Q: What does HSE give for WCo$_3$ (Pm$\bar{3}$n) (spin polarization neglected)?
A: The DOS within ~0.2 eV of E$_F$ is 0.769 states/eV per atom.

Task: estimate the BEEF-vdW result for HfWN (P4/nmm).
Answer: DOS within ~0.2 eV of E$_F$ 0.443 states/eV per atom, VRH shear modulus G 148.9 GPa, modulus of elasticity (Hill average) 377.1 GPa, elastic stiffness coefficient c$_{11}$ 471.8 GPa, elastic stiffness coefficient c$_{12}$ 162.6 GPa and elastic stiffness coefficient c$_{13}$ 171.3 GPa

Q: What does HISS give for Au$_2$NbSe (R$\bar{3}$m)?
A: The DOS within ~0.2 eV of E$_F$ is 0.395 states/eV per atom and the mean magnitude of the group velocity on the Fermi surface is 4.597 10⁵ m/s.

Q: What does GGA-PBEsol give for NiRu$_6$Al (P4/mmm)?
A: The DOS within ~0.2 eV of E$_F$ is 1.252 states/eV per atom, the VRH shear modulus G is 125.3 GPa, the modulus of elasticity (Hill average) is 328.5 GPa, the elastic stiffness coefficient c$_{11}$ is 404.7 GPa, the elastic stiffness coefficient c$_{12}$ is 239.3 GPa and the elastic stiffness coefficient c$_{13}$ is 226.8 GPa.

Q: What does r²SCAN give for Hf3TiP4 (P3m1)?
A: The DOS within ~0.2 eV of E$_F$ is 0.291 states/eV per atom and the total-energy difference E − E_P$\bar{6}$m2 is -0.75 meV/atom.

Q: What does MS2 give for In$_2$NP (R3m)?
A: The DOS within ~0.2 eV of E$_F$ is 0.106 states/eV per atom.

Task: estimate the r²SCAN result for BaCu6As2 (P4/mmm).
Answer: DOS within ~0.2 eV of E$_F$ 0.291 states/eV per atom

Task: estimate the r²SCAN result for Ag$_2$CuSiTe$_4$ (I$\bar{4}$2m).
Answer: DOS within ~0.2 eV of E$_F$ 0.496 states/eV per atom